Simulation summary

r²SCAN predicts that IrRh2ScB (P4/mmm, no. 123) has a quadrupole coupling size (B) of 0.296 MHz and a highest NQR line (B) of 0.148 MHz.
r2SCAN+SOC predicts that hole carriers in Mg4Bi2O9 (P-3c1, no. 165) has a Seebeck coefficient at 300 K (doping 1e+21 per cm³) of 195 μV/K.
r2SCAN+SOC predicts that AuLaSb2 (P4/nmm, no. 129) (remark: The undoped crystal's own electrons and holes change the coefficient by 10 μV/K or more up to 10²¹ per cm³ at 300 K, up to 10²¹ at 600 K and up to 10²¹ at 900 K, and the second set's often at heavier doping and lower temperature too. Those values, of which some even have their sign reversed, hang on the overlap, and on giving electrons and holes the same relaxation time. r2SCAN can close a real gap. HSE06 gives these bands no gap) has a undoped Seebeck coefficient (a, 300 K) of -13 μV/K and a undoped Seebeck coefficient (a, 600 K) of -23 μV/K.
r2SCAN+rVV10 with HSE06 band edges predicts that Mn on Zr's site in 1T-ZrSe2 (P-3m1) (in the growth that favours it most) has a formation energy with Fermi level in mid gap of 0.70 eV.
r²SCAN predicts that Ba5RhAu2 (Pbam) has a field gradient Vzz (Au) of -11.0 ×10²¹ V/m², a field gradient's asymmetry (Au) of 0.38, a quadrupole coupling size (Au) of 145 MHz and a highest NQR line (Au) of 74.3 MHz.
r2SCAN with HSE06 band edges predicts that C at the O position (CO) in CdO (Fm-3m, no. 225) (at the defect's most favorable μ limit) (remark: further charges may be stable) has a formation energy with Fermi level at valence band top (charge +4) of -0.75 eV.
r²SCAN predicts that Co3Si (Pm-3m, no. 221) has a Curie Weiss temperature of 751 K.
r²SCAN gives GaZn2Ir2 (P4/mbm, no. 127) a field gradient Vzz (Ir) of -0.67 ×10²¹ V/m², a field gradient's asymmetry (Ir) of 0.73, a quadrupole coupling size (Ir) of 13.2 MHz and a highest NQR line (Ir) of 7.14 MHz.
r²SCAN gives BeS (P63mc, no. 186) a refractive indices for light polarised (across c) of 2.224 and a refractive indices for light polarised (along c) of 2.228.
r2SCAN+SOC gives Fe6HfP4 (P-6m2, no. 187) a magnetic anisotropy constant of 0.084 MJ/m³ and a magnetic anisotropy energy of 0.011 meV per magnetic atom.
r²SCAN predicts that the 197Au Mössbauer spectrum of InAuCu (Imma, no. 74) has a quadrupole splitting (Au) of -2.98 mm/s, a field gradient Vzz (Au) of -28.0 ×10²¹ V/m² and a field gradient's asymmetry (Au) of 0.10.
r2SCAN+rVV10 predicts that a fcc Au(111)/orthorhombic InPO4(011) stack has an interface dipole of -1.09 eV.
r2SCAN+rVV10 with HSE06 band edges gives Pd(001) on LiGaO2(100) (β-NaFeO2 type) an electron barrier of 2.27 eV.
r²SCAN predicts that Cu2Al2TeSe3 (C2) has a rms displacement along one axis at 0 K (Cu) of 0.054 Å, a rms displacement along one axis at 0 K (Al) of 0.052 Å, a rms displacement along one axis at 0 K (Te) of 0.038 Å and a rms displacement along one axis at 0 K (Se) of 0.042 Å.
r²SCAN gives La3Mg3IrIn2 (P-62m) a field gradient's asymmetry (Mg) of 0.07.
r²SCAN gives Ag2Pt3Sr (P6/mmm, no. 191) a field gradient Vzz (Pt) of -18.4 ×10²¹ V/m² and a field gradient's asymmetry (Pt) of 1.
r2SCAN+rVV10 shifted to the HSE06 gap predicts that ordered FeTe0.25Se0.75 (Amm2, no. 38) has a refractive index at 589 nm (along a) of 3.86, a refractive index at 589 nm (along b) of 3.82 and a refractive index at 589 nm (along c) of 2.81.
r2SCAN+rVV10 gives a fluorite-type NiSi2(111)/cubic Si(111) stack (remark: this method failed a lab check: work of separation) a work of separation of 2.70 J/m².
r2SCAN with HSE06 band edges gives a native Zn interstitial (Zn(i)) in ordered Cd0.2Zn0.8O (I-4m2, no. 119) (at the defect's most favorable μ limit) (remark: further charges may be stable) a formation energy with Fermi level in mid gap of 0.23 eV.
r²SCAN gives Sr5Zn3 (P4/mmm) a resistivity times mean free path along worst axis of 49.9 ×10⁻¹⁶ Ω m².
r²SCAN gives AuPdSr2P2 (P-6m2, no. 187) a quadrupole coupling size (Au) of 639 MHz and a highest NQR line (Au) of 319 MHz.
r²SCAN predicts that the 193Ir Mössbauer spectrum of IrPt2Sn4 (R-3m) has a quadrupole splitting (Ir) of -3.22 mm/s, a field gradient Vzz (Ir) of -20.9 ×10²¹ V/m² and a field gradient's asymmetry (Ir) of 0.00.
r²SCAN gives V12PtGe3 (Pmmm) a field gradient Vzz (Pt) of -4.90 ×10²¹ V/m² and a field gradient's asymmetry (Pt) of 0.25.
HSE predicts that BiP4O12 (C2/c, no. 15) has a theoretical least direct gap of 0.81 eV.
r2SCAN with HSE06 band edges gives Mg at the Sc position (MgSc) in WSc2O6 (P42/mnm, no. 136) (at the defect's most favorable μ limit) (remark: further charges may be stable) a formation energy with Fermi level in mid gap of 0.55 eV.
r2SCAN+rVV10 predicts that IrPtS4 (C2/m, no. 12) has a field gradient Vzz (Ir) of 12.8 ×10²¹ V/m², a field gradient's asymmetry (Ir) of 0.11, a quadrupole coupling size (Ir) of 254 MHz and a highest NQR line (Ir) of 127 MHz.
r²SCAN predicts that SnEuTeO6 (P312, no. 149) has a rms displacement along one axis at 0 K (Eu) of 0.036 Å, a rms displacement along one axis at 0 K (Sn) of 0.032 Å, a rms displacement along one axis at 0 K (Te) of 0.030 Å and a rms displacement along one axis at 0 K (O) of 0.057 Å.
r2SCAN+SOC gives BiPt5Co (P4/mmm, no. 123) an orbital moments (spins along a, Co) of 0.024 μB.
r2SCAN+rVV10 gives RuY6Sb2 (P-62m, no. 189) a field gradient's asymmetry (Ru) of 0.06, a field gradient Vzz (Sb) of -2.56 ×10²¹ V/m² and a field gradient's asymmetry (Sb) of 0.24.
r2SCAN+SOC predicts that ScFeRh2Sb2 (Pmn21) has an orbital moments (spins along a, Sc) of -0.007 μB, an orbital moments (spins along c, Sc) of -0.007 μB and an orbital moments (spins along c, Fe) of 0.076 μB.
r2SCAN+SOC gives Al4Ni5Mn (P4/mmm, no. 123) an orbital moments (spins along c, Mn) of 0.015 μB and an orbital moments (spins along a, Mn) of 0.012 μB.
r²SCAN gives CsNa3Hg4F12 (Im-3) a field gradient Vzz (Hg) of 5.07 ×10²¹ V/m².